HfBr4 adsorption complex on an amorphous SiO2 surface carrying Si-CH3 groups (4.1 groups/nm²), molecular adsorption, coverage 0.69 nm⁻² | rev-vdW-DF2//r2SCAN+rVV10 (remark: not checked against measurements; one small patch, and a learned potential made the glass) | E_slab+ads − E_slab − E_ads,free -0.71 eV